r²SCAN run on Sr2AgAuCo2Si4 (C222) finished: total magnetic moment per atom = 0.3 μB per atom
GGA-PBEsol run on Sc5Co4Ni (P4/mmm), uniaxial [100] strain of +1.6% finished: total magnetic moment per atom = 0.1 μB per atom
r²SCAN run on MnGa4 (Im-3m), at 4 GPa finished: total magnetic moment per atom = 0.0 μB per atom
r²SCAN run on TaRuNiCu (Pmmm), on the lattice of TaRuPtCu finished: total magnetic moment per atom = 0.0 μB per atom